Calculated properties

PbSi<sub>3</sub> in R3m, rhombohedral was studied in MACE-MPA-0 (machine-learned potential), where its volume equals 25.1 Å³/atom.

CdZn<sub>2</sub>Te<sub>3</sub> in C222<sub>1</sub>, orthorhombic (+1.5% (100) biaxial strain) was studied in GLLB-SC, where its conduction-band effective mass equals 0.09 m0.

In<sub>2</sub>Ga<sub>2</sub>P<sub>3</sub>As in R3m, rhombohedral (+3% [0001] uniaxial strain) was studied in MACE-MPA-0 (machine-learned potential), where its strain energy equals 6.839 meV per atom and its applied uniaxial stress (σ > 0 for tension) equals 3.004 GPa.

Within GGA-PBE, In<sub>4</sub>GaAl<sub>3</sub>N<sub>8</sub> in Cm, monoclinic (+1% (001) biaxial strain) is found to have a distance from Ga to its farthest first-shell neighbor of 2.110 Å and a (001) out-of-plane strain of -0.760 %.